First-principles data

Formula	Symmetry	Case	Theory	Remark	E$_{surf}$ [J/m^2]	measured
α-Zr	P6$_3$/mmc	(0001) surface, 15.5 Å thick film	revPBE	-	1.51	Zr (α (hcp), P63/mmc): mean surface energy = 1.9 J/m²
Al$_5$P$_3$As$_2$	Imm2	(100) surface, 7.9 Å thick film	r2SCAN meta-GGA	-	0.95	-
PtNiAl$_2$	Pmn2$_1$	(100) surface, 4.1 Å thick film	PET-OMat-S (machine-learned potential)	-	1.59	-
alpha-B	-	(0001) surface, 12.5 Å thick film	TPSS	doubtful: it includes the strain energy of another functional's geometry	3.56	-